Calculated properties

Co3Si (space group I4/mcm), (101) surface, 6.0 Å thick layer / DFT-HSE06 / magnetic moment: 1.41 μB per atom
L12 Fe3Ge, (311) surface, 5.4 Å thick layer / DFT-PBEsol / magnetic moment: 1.75 μB per atom
AgFeO2, (001) film, slab thickness of about 10 Å, indexed in the ordered cell, Ag atoms nearest the surface replaced with Cu / DFT-r2SCAN / magnetic moment: 1.06 μB per atom
WMn2Si (space group Fm-3m), (110) surface, 6.1 Å thick layer / HISS / magnetic moment: 0.88 μB per atom